Computed values

[r2SCAN meta-GGA] NiSbF in Pmmn: states at the Fermi level per eV per atom of its element (Ni 3d) = 0.67, states at the Fermi level per eV per atom of its element (Sb 5s) = 0.062, states at the Fermi level per eV per atom of its element (Sb 5p) = 0.29, states at the Fermi level per eV per atom of its element (F 2p) = 0.060
[r2SCAN meta-GGA] Sc4GaAlN2 in P-6m2: states at the Fermi level per eV per atom of its element (Sc 3d) = 0.82, states at the Fermi level per eV per atom of its element (Ga 4s) = 0.032, states at the Fermi level per eV per atom of its element (Ga 4p) = 0.33, states at the Fermi level per eV per atom of its element (Al 3p) = 0.32, states at the Fermi level per eV per atom of its element (N 2p) = 0.025
[r2SCAN meta-GGA] InGa5 in Cmmm: states at the Fermi level per eV per atom of its element (In 5s) = 0.12, states at the Fermi level per eV per atom of its element (In 5p) = 0.22, states at the Fermi level per eV per atom of its element (Ga 4s) = 0.10, states at the Fermi level per eV per atom of its element (Ga 4p) = 0.23
[r2SCAN meta-GGA] La2CoGa6 in Fm-3m: states at the Fermi level per eV per atom of its element (La 5d) = 0.39, states at the Fermi level per eV per atom of its element (La 4f) = 0.066, states at the Fermi level per eV per atom of its element (Co 3d) = 0.91, states at the Fermi level per eV per atom of its element (Ga 4s) = 0.025, states at the Fermi level per eV per atom of its element (Ga 4p) = 0.16
[r2SCAN meta-GGA] Y3Co2Ga4 in C2/m: states at the Fermi level per eV per atom of its element (Y 4d) = 0.59, states at the Fermi level per eV per atom of its element (Co 3d) = 0.68, states at the Fermi level per eV per atom of its element (Ga 4s) = 0.027, states at the Fermi level per eV per atom of its element (Ga 4p) = 0.32
[r2SCAN meta-GGA] AgZn5Al2 in Pbam: states at the Fermi level per eV per atom of its element (Ag 4d) = 0.061, states at the Fermi level per eV per atom of its element (Zn 3d) = 0.011, states at the Fermi level per eV per atom of its element (Al 3p) = 0.36
[r2SCAN+U] Cr2P3O10 in P21/m: states at the Fermi level per eV per atom of its element (Cr 3d) = 0.97, states at the Fermi level per eV per atom of its element (P 3p) = 0.014, states at the Fermi level per eV per atom of its element (O 2p) = 0.045
[r2SCAN meta-GGA] Sc8CoZn2 in C2/m: states at the Fermi level per eV per atom of its element (Sc 3d) = 0.60, states at the Fermi level per eV per atom of its element (Co 3d) = 0.35, states at the Fermi level per eV per atom of its element (Zn 3d) = 0.013
[r2SCAN meta-GGA] La5Pt2In in I4/mcm: states at the Fermi level per eV per atom of its element (La 5d) = 0.91, states at the Fermi level per eV per atom of its element (La 4f) = 0.11, states at the Fermi level per eV per atom of its element (Pt 5d) = 0.12, states at the Fermi level per eV per atom of its element (In 5s) = 0.042, states at the Fermi level per eV per atom of its element (In 5p) = 0.66
[r2SCAN meta-GGA] CaY2Zn3 in P4/mmm: states at the Fermi level per eV per atom of its element (Ca 3d) = 0.55, states at the Fermi level per eV per atom of its element (Y 4d) = 1.15, states at the Fermi level per eV per atom of its element (Zn 3d) = 0.013
[r2SCAN meta-GGA] In12Ga6Ge in R-3: states at the Fermi level per eV per atom of its element (In 5s) = 0.11, states at the Fermi level per eV per atom of its element (In 5p) = 0.29, states at the Fermi level per eV per atom of its element (Ga 4s) = 0.092, states at the Fermi level per eV per atom of its element (Ga 4p) = 0.26, states at the Fermi level per eV per atom of its element (Ge 4s) = 0.087, states at the Fermi level per eV per atom of its element (Ge 4p) = 0.28
[r2SCAN meta-GGA] La8Ge5Sb in I-4: states at the Fermi level per eV per atom of its element (La 5d) = 1.05, states at the Fermi level per eV per atom of its element (La 4f) = 0.075, states at the Fermi level per eV per atom of its element (Ge 4s) = 0.009, states at the Fermi level per eV per atom of its element (Ge 4p) = 0.10, states at the Fermi level per eV per atom of its element (Sb 5s) = 0.007, states at the Fermi level per eV per atom of its element (Sb 5p) = 0.068
[r2SCAN meta-GGA] ScPd2In3 in Pmc2_1: states at the Fermi level per eV per atom of its element (Sc 3d) = 0.67, states at the Fermi level per eV per atom of its element (Pd 4d) = 0.12, states at the Fermi level per eV per atom of its element (In 5s) = 0.060, states at the Fermi level per eV per atom of its element (In 5p) = 0.26
[r2SCAN meta-GGA] Mo2Co3Rh3 in Pm: states at the Fermi level per eV per atom of its element (Mo 4d) = 0.56, states at the Fermi level per eV per atom of its element (Co 3d) = 0.59, states at the Fermi level per eV per atom of its element (Rh 4d) = 0.46
[r2SCAN meta-GGA] Ca2LaSiN in P4/mmm: states at the Fermi level per eV per atom of its element (Ca 3d) = 0.010, states at the Fermi level per eV per atom of its element (La 5d) = 0.031, states at the Fermi level per eV per atom of its element (La 4f) = 0.007, states at the Fermi level per eV per atom of its element (Si 3p) = 0.054, states at the Fermi level per eV per atom of its element (N 2p) = 0.001
[r2SCAN+U] CuPtCrO6 in C2/c: states at the Fermi level per eV per atom of its element (Cu 3d) = 0.30, states at the Fermi level per eV per atom of its element (Pt 5d) = 0.49, states at the Fermi level per eV per atom of its element (Cr 3d) = 0.78, states at the Fermi level per eV per atom of its element (O 2p) = 0.36
[r2SCAN meta-GGA] YbAl2Si2 in P-3m1: states at the Fermi level per eV per atom of its element (Yb 5d) = 0.19, states at the Fermi level per eV per atom of its element (Yb 4f) = 1.23, states at the Fermi level per eV per atom of its element (Al 3p) = 0.060, states at the Fermi level per eV per atom of its element (Si 3p) = 0.13
[r2SCAN meta-GGA] ZrTiNi in Pnma: states at the Fermi level per eV per atom of its element (Zr 4d) = 1.07, states at the Fermi level per eV per atom of its element (Ti 3d) = 0.67, states at the Fermi level per eV per atom of its element (Ni 3d) = 0.36
[r2SCAN meta-GGA] CrMnP2 in P21/m: states at the Fermi level per eV per atom of its element (Cr 3d) = 0.54, states at the Fermi level per eV per atom of its element (Mn 3d) = 0.63, states at the Fermi level per eV per atom of its element (P 3p) = 0.19
[r2SCAN meta-GGA] MgAu7Ga2Bi2 in C2/m: states at the Fermi level per eV per atom of its element (Au 5d) = 0.098, states at the Fermi level per eV per atom of its element (Ga 4s) = 0.11, states at the Fermi level per eV per atom of its element (Ga 4p) = 0.50, states at the Fermi level per eV per atom of its element (Bi 6s) = 0.020, states at the Fermi level per eV per atom of its element (Bi 6p) = 0.68
[r2SCAN meta-GGA] YZrNi2 in P2_1/m: states at the Fermi level per eV per atom of its element (Y 4d) = 0.70, states at the Fermi level per eV per atom of its element (Zr 4d) = 0.91, states at the Fermi level per eV per atom of its element (Ni 3d) = 0.28
[r2SCAN+rVV10] KYbSe2 in R-3m: states at the Fermi level per eV per atom of its element (Yb 5d) = 0.030, states at the Fermi level per eV per atom of its element (Yb 4f) = 2.06, states at the Fermi level per eV per atom of its element (Se 4p) = 0.46
[r2SCAN meta-GGA] Co2Ni3Pt3 in Immm: states at the Fermi level per eV per atom of its element (Co 3d) = 0.98, states at the Fermi level per eV per atom of its element (Ni 3d) = 0.98, states at the Fermi level per eV per atom of its element (Pt 5d) = 0.44
[r2SCAN+U+rVV10] K3Mn2Br8 in R-3m: states at the Fermi level per eV per atom of its element (Mn 3d) = 0.68, states at the Fermi level per eV per atom of its element (Br 4p) = 0.75